According to DFT-r2SCAN, Sm3Si6N11 (P4bm) has an electrons per atom (filled shells, Sm 5d) of 1.4, a band centre from the valence band top (filled shells, Sm 5d) of -2.72 eV, an electrons per atom (filled shells, Si 3p) of 1.1, a band centre from the valence band top (filled shells, Si 3p) of -4.97 eV, an electrons per atom (filled shells, N 2p) of 4.5 and a band centre from the valence band top (filled shells, N 2p) of -3.17 eV. At the DFT-r2SCAN level, Zr3Pt2CuAl3 (P-62m) shows an electrons per atom (filled shells, Al 3p) of 2.5 and a band centre from the Fermi level (filled shells, Al 3p) of -3.28 eV. At the r2SCAN+U level, Ca2NiCoO6 (I4/m) shows an electrons per atom (filled shells, Ni 3d) of 8.0, a band centre from the Fermi level (filled shells, Ni 3d) of -3.76 eV, an electrons per atom (filled shells, Co 3d) of 6.7, a band centre from the Fermi level (filled shells, Co 3d) of -5.10 eV, an electrons per atom (filled shells, O 2p) of 5.0 and a band centre from the Fermi level (filled shells, O 2p) of -2.53 eV. According to DFT-r2SCAN, Lu(TeO3)Br (Pnma) has an electrons per atom (filled shells, Te 5p) of 1.9, a band centre from the valence band top (filled shells, Te 5p) of -3.98 eV, an electrons per atom (filled shells, Br 4p) of 5.5, a band centre from the valence band top (filled shells, Br 4p) of -0.97 eV, an electrons per atom (filled shells, O 2p) of 5.0 and a band centre from the valence band top (filled shells, O 2p) of -2.47 eV. At the DFT-r2SCAN level, RbNaLi6Si2O8 (C2/m) shows an electrons per atom (filled shells, Rb 4p) of 5.9, a band centre from the valence band top (filled shells, Rb 4p) of -9.34 eV, an electrons per atom (filled shells, Si 3p) of 0.9, a band centre from the valence band top (filled shells, Si 3p) of -3.46 eV, an electrons per atom (filled shells, O 2p) of 5.3 and a band centre from the valence band top (filled shells, O 2p) of -1.85 eV. At the DFT-r2SCAN level, MgPt6Zn8 (R-3) shows an electrons per atom (filled shells, Pt 5d) of 9.4, a band centre from the Fermi level (filled shells, Pt 5d) of -3.31 eV, an electrons per atom (filled shells, Zn 3d) of 10 and a band centre from the Fermi level (filled shells, Zn 3d) of -7.20 eV. According to r2SCAN+rVV10, C14H20O2 (P-1) has an electrons per atom (filled shells, C 2p) of 2.9, a band centre from the valence band top (filled shells, C 2p) of -4.12 eV, an electrons per atom (filled shells, H 1s) of 0.7, a band centre from the valence band top (filled shells, H 1s) of -4.59 eV, an electrons per atom (filled shells, O 2p) of 4.7 and a band centre from the valence band top (filled shells, O 2p) of -3.81 eV. At the DFT-r2SCAN level, ZrBe2 (P6/mmm) shows an electrons per atom (filled shells, Zr 4d) of 2.8 and a band centre from the Fermi level (filled shells, Zr 4d) of -1.54 eV. At the DFT-r2SCAN level, Ce3InS6 (P2_12_12) shows an electrons per atom (filled shells, Ce 5d) of 1.7, an electrons per atom (filled shells, Ce 4f) of 1.2, a band centre from the valence band top (filled shells, Ce 4f) of -0.43 eV, an electrons per atom (filled shells, In 5s) of 0.9, a band centre from the valence band top (filled shells, In 5s) of -7.12 eV and an electrons per atom (filled shells, In 5p) of 1.5. According to DFT-r2SCAN, C14 Laves phase TbRe2 has an electrons per atom (filled shells, Tb 5d) of 2.3, a band centre from the Fermi level (filled shells, Tb 5d) of -2.38 eV, an electrons per atom (filled shells, Re 5d) of 5.9 and a band centre from the Fermi level (filled shells, Re 5d) of -2.74 eV. According to r2SCAN+rVV10, C4H2KN3O (P2_1/c) has an electrons per atom (filled shells, K 3p) of 6.0, a band centre from the valence band top (filled shells, K 3p) of -11.95 eV, an electrons per atom (filled shells, C 2p) of 2.4, a band centre from the valence band top (filled shells, C 2p) of -5.52 eV, an electrons per atom (filled shells, O 2p) of 4.8 and a band centre from the valence band top (filled shells, O 2p) of -3.21 eV. At the DFT-r2SCAN level, LaMgPd2Si2 (P-3m1) shows an electrons per atom (filled shells, Si 3p) of 3.1 and a band centre from the Fermi level (filled shells, Si 3p) of -2.92 eV. At the r2SCAN+rVV10 level, NiH3IO6·6H2O (Pc) shows an electrons per atom (filled shells, Ni 3d) of 8.2, a band centre from the valence band top (filled shells, Ni 3d) of -1.08 eV, an electrons per atom (filled shells, H 1s) of 0.3, a band centre from the valence band top (filled shells, H 1s) of -7.68 eV, an electrons per atom (filled shells, I 5p) of 1.5 and a band centre from the valence band top (filled shells, I 5p) of -7.35 eV. At the DFT-r2SCAN level, LaYPdZn (Amm2) shows an electrons per atom (filled shells, Pd 4d) of 9.3, a band centre from the Fermi level (filled shells, Pd 4d) of -3.35 eV, an electrons per atom (filled shells, Zn 3d) of 9.9 and a band centre from the Fermi level (filled shells, Zn 3d) of -7.35 eV. According to r2SCAN+rVV10, C6H10MnN8O (P-1) has an electrons per atom (filled shells, Mn 3d) of 5.2, a band centre from the valence band top (filled shells, Mn 3d) of -2.11 eV, an electrons per atom (filled shells, C 2p) of 2.7, a band centre from the valence band top (filled shells, C 2p) of -6.34 eV, an electrons per atom (filled shells, O 2p) of 5.1 and a band centre from the valence band top (filled shells, O 2p) of -5.75 eV. According to DFT-r2SCAN, SrPd4CuSn2 (R-3m) has an electrons per atom (filled shells, Sn 5p) of 2.9 and a band centre from the Fermi level (filled shells, Sn 5p) of -3.41 eV. At the r2SCAN+rVV10 level, Ag2CuSbSe4 (I-42m) shows an electrons per atom (filled shells, Ag 4d) of 9.8, a band centre from the Fermi level (filled shells, Ag 4d) of -3.82 eV, an electrons per atom (filled shells, Cu 3d) of 9.7, a band centre from the Fermi level (filled shells, Cu 3d) of -2.19 eV, an electrons per atom (filled shells, Sb 5s) of 1.6 and a band centre from the Fermi level (filled shells, Sb 5s) of -10.67 eV. According to DFT-r2SCAN, Rh3BiTe (Pmc21) has an electrons per atom (filled shells, Rh 4d) of 8.4, a band centre from the Fermi level (filled shells, Rh 4d) of -2.44 eV, an electrons per atom (filled shells, Bi 6s) of 1.7, a band centre from the Fermi level (filled shells, Bi 6s) of -11.83 eV, an electrons per atom (filled shells, Bi 6p) of 3.0 and a band centre from the Fermi level (filled shells, Bi 6p) of -4.13 eV. At the DFT-r2SCAN level, YbIrSn (P-62m) shows an electrons per atom (filled shells, Sn 5s) of 1.2, a band centre from the Fermi level (filled shells, Sn 5s) of -7.93 eV, an electrons per atom (filled shells, Sn 5p) of 2.5 and a band centre from the Fermi level (filled shells, Sn 5p) of -3.32 eV. According to DFT-r2SCAN, CaAgAu2Ga2 (P-3m1) has an electrons per atom (filled shells, Ga 4p) of 2.6 and a band centre from the Fermi level (filled shells, Ga 4p) of -3.21 eV. According to DFT-r2SCAN, Sc3Co8Zn (R3m) has an electrons per atom (filled shells, Sc 3d) of 2.0, a band centre from the Fermi level (filled shells, Sc 3d) of -2.31 eV, an electrons per atom (filled shells, Co 3d) of 7.8, a band centre from the Fermi level (filled shells, Co 3d) of -2.65 eV, an electrons per atom (filled shells, Zn 3d) of 10 and a band centre from the Fermi level (filled shells, Zn 3d) of -7.38 eV. At the r2SCAN+rVV10 level, C14H10O4N2 (P-1) shows an electrons per atom (filled shells, N 2p) of 3.2 and a band centre from the valence band top (filled shells, N 2p) of -4.16 eV. At the DFT-r2SCAN level, NiRhZnGe (I-4m2) shows an electrons per atom (filled shells, Ni 3d) of 9.0, a band centre from the Fermi level (filled shells, Ni 3d) of -2.14 eV, an electrons per atom (filled shells, Rh 4d) of 8.6, a band centre from the Fermi level (filled shells, Rh 4d) of -3.14 eV, an electrons per atom (filled shells, Zn 3d) of 10 and a band centre from the Fermi level (filled shells, Zn 3d) of -7.95 eV. At the DFT-r2SCAN level, Bi6ZnO8(SO4)2 (C2) shows an electrons per atom (filled shells, S 3p) of 1.2, a band centre from the valence band top (filled shells, S 3p) of -6.59 eV, an electrons per atom (filled shells, O 2p) of 5.0 and a band centre from the valence band top (filled shells, O 2p) of -2.79 eV.